Q: What does r²SCAN+rVV10 give for SiMe3Cl adsorbed on bare cubic TaN(100), distorted (coverage 0.65 × 10¹⁴ cm⁻², molecular state) (remark: the thin slab distorts; the surface is metastable, as it has a lower form; at best metastable, as a reacted form is lower in r2SCAN+rVV10)?
A: The shortest Cl(adsorbate)-Ta(surface) bond length is 2.73 angstrom and the largest Si-Cl bond length change upon adsorption is 0.050 angstrom.

Task: estimate the rev-vdW-DF2 result for cyclopentadienyl adsorbates on the Al/Rh-terminated RhAl(110) surface (A = 1.01 nm²) (remark: at best metastable in rev-vdW-DF2; a forced packing, past saturation; lies above a mixture of thinner and denser layers in rev-vdW-DF2).
Answer: work function at a coverage of 4.9 per nm² 4.51 eV and mean net charge per adsorbate from Bader analysis, coverage 4.9 per nm² -0.44 e

Q: What does r²SCAN+rVV10 on r²SCAN geometries give for an extra K atom in hydrogenated amorphous silicon, with 10% H (charge +1, Fermi level at mid-gap, mean over cells' lowest sites) (remark: not checked against measurements; a learned potential made the glass; the glass settled further in some cells)?
A: The heat of solution relative to bulk K is -1.60 eV and the E_sol vs. isolated K atom is -2.51 eV.

Task: estimate the DD-RSH-CAM result for interstitial Li in B-Nb2O5 [C2/c] (remark: a lower state may be missing; a further charge may be stable; this method missed its lab check).
Answer: q_max (stable charge states) 1 e and minimum stable charge state 0.00 e

Task: estimate the r²SCAN with semicore states result for an O atom (bonded to 2 In and 1 Ga at 1.83 to 2.16 Å) in amorphous In-Ga-Zn-O (In:Ga:Zn = 2:2:1) (defect-free quenched configuration #1) (remark: such values missed their lab check; a learned potential made the glass).
Answer: C_Q(¹⁷O) 4.69 MHz

Task: estimate the HSE06 on r²SCAN+rVV10 geometries result for Mg-substituted m-phase HfO2 (P21/c) with a Mg cation fraction of 3.12% and a compensating O-vacancy fraction of 1.56% (epitaxially strained to the (001) plane of the polar phase at 0% biaxial strain, in its own lowest-energy orientation, single Hf31MgO63 SQS) (remark: not checked against measurements).
Answer: total energy difference with respect to the Pca2_1 ferroelectric film -57.6 meV per formula unit

Task: estimate the LAK on r²SCAN geometries result for an In atom (neighbours O at 2.15, 2.15, 2.20 and 2.48 Å; nearest metal Zn at 2.93 Å; 3.68 Å from the defect) with the most spin in its sphere at an O vacancy holding one H (charge 0; as H on metal; the missing O was bonded to 3 In and 1 Zn; nearest metals Zn at 1.6 Å, In at 2.1 Å, In at 2.2 Å, In at 3.6 Å and In at 3.6 Å) in amorphous In-Ga-Zn-O (In:Ga:Zn = 4:1:1) (remark: a learned potential made the glass; this form is never the stable one in HSE06).
Answer: local s spin magnetization inside the PAW sphere 0.160 electrons, p contribution to the atom's net spin in its projector augmented-wave (PAW) sphere 0.101 electrons and d-orbital spin population in the atom's PAW sphere -0.002 electrons

Task: estimate the r²SCAN+rVV10 result for a shorted capacitor of wurtzite Al0.67Sc0.33N (0001) on Ti-ended TiN(111) and under Ru(0001) (8 cation planes thick, ordered alloy with zigzag chains of the rarer cation, rock-salt TiN and hcp Ru strained to fit the film, abrupt single-domain model, polarized away from the top interface, at the interface that the polarization points toward) (remark: not checked against measurements; the bottom electrode is strained by up to 5.6%).
Answer: interface distance d from the film's terminal cations to the electrode's first atomic layer 2.60 angstrom, rumpling of the electrode's first atomic plane 0.22 angstrom, areal Bader charge density of the nearer half of the electrode 0.05 e/nm², average Bader charge of the film's outermost N atoms -2.23 e and furthest extent of the film's nitrogen beyond its last cation layer towards the electrode -0.49 angstrom

Task: estimate the r²SCAN+rVV10 result for an In atom (in CH3In; bonded to C, and to 3 Cu of the surface) of reacted InMe3 (split into CH3In (on Cu) and 2 × CH3 (on Cu)) on Cu(111) (clean surface) (at a coverage of 1.14/nm²) (remark: other products may be lower).
Answer: d_In-C 2.16 angstrom, length of the shortest bond from indium to surface copper 2.54 angstrom, longest In–Cu bond length to the surface 2.67 angstrom and vertical position with respect to the top non-H surface atom prior to adsorption 2.1 angstrom

Task: estimate the transition-state theory on rev-vdW-DF2//r²SCAN+rVV10 (no better than guessing on published processes) result for the initial uptake of tetrakis(dimethylamido)hafnium after the inhibitor 3-hexyne (100 Pa; a full layer wherever it stays) on bare W(110) vs. β-Si3N4(0001), σ(OH) = 6.0 nm⁻², σ(NH) = 6.0 nm⁻² (under 10 Pa of precursor) (remark: this method missed its lab check on sticking probabilities; first steps on ideal surfaces, not a film's selectivity; the slab has a lower form; this approach missed its lab check on selectivity; uptake on W(110) is rough).
Answer: log₁₀ of the uptake selectivity ratio, W(110) over hydroxylated Si3N4, at 150 °C -23.7, log₁₀ of the uptake selectivity ratio, W(110) over hydroxylated Si3N4, at 250 °C -21.2 and log₁₀ of the uptake selectivity ratio, W(110) over hydroxylated Si3N4, at 350 °C -19.2

Q: What does r2SCAN give for molybdenum impurity at the CSL Σ5 (210)[001] symmetric tilt boundary in fcc iridium (site of lowest segregation energy, one solute atom per 0.83 nm²)?
A: The nearest Ir neighbor distance of the Mo solute is 2.59 angstrom, the Bader partial charge of the Mo impurity atom is 1.23 e and the volume of the Voronoi polyhedron around the Mo solute is 14.1 Å3.

Task: estimate the r²SCAN+rVV10 result for Mg-substituted m-phase Hf0.5Zr0.5O2 (P21/c) with a Mg cation fraction of 6.25% and a compensating O-vacancy fraction of 3.12% (epitaxially strained to the (001) plane of the polar phase at +2% biaxial strain, in its own lowest-energy orientation, single Hf15Zr15Mg2O62 SQS).
Answer: average volume per cation 34.63 Å3 and mean biaxial stress (tension positive) 0.6 GPa

Task: estimate the ωB97M-V//PBE0-D3(BJ) result for the gas-phase reaction ZrMe(OMe)3 → ZrMe(OMe)2 + OMe (remark: not checked against measurements).
Answer: bond strength as the dissociation enthalpy at T = 298 K 488.4 kJ/mol, ΔG (298 K, 1 bar) 435 kJ/mol, ΔG (500 K, 1 bar) 396 kJ/mol and ΔG (700 K, 1 bar) 357 kJ/mol

Q: What does PBEsol give for an extra O atom at an interstitial site in an m-HfO2(010) stack between TiN(001) electrodes that already holds 7.5 more O per nm² (in the electrode, 2.4 Å from interface 1, 9.4×10¹³ cm⁻²) (remark: one site in one model; the defect moves or rebonds away from this site)?
A: The QTAIM atomic charge of O is -1.35 e.

Q: What does HSE06 ΔSCF on r²SCAN+rVV10 geometries give for a surface Si atom (bonded to 3 Si, and to B of the adsorbate; 0.1 Å below the adsorbate-free surface's top heavy atom) beside intact adsorbed BMe3 on bare Si(100) p(2×2) surface with tilted dimers (at a coverage of 0.85/nm²) (remark: its lab check passed, but had no case like this; at best metastable, as a reacted form is lower)?
A: The Si 2p3/2 binding energy (referenced to the vacuum level of the adsorbate-free surface, calibrated to one measured line) is 103.86 eV and the XPS chemical shift of Si 2p3/2 from the substrate component is -0.43 eV.

Q: What does RPBE ΔSCF on r²SCAN+rVV10 geometries give for an O atom (bonded to H and C, and to Ru of the surface) of intact adsorbed HCOOH on bare RuAl(110) surface (at a coverage of 1.00/nm²) (remark: not checked against measurements; at best metastable, as a reacted form is lower)?
A: The O 1s BE shift (adsorbate-free surface WF added, ref. O bound to H and C in HCOOH gas) is -2.78 eV.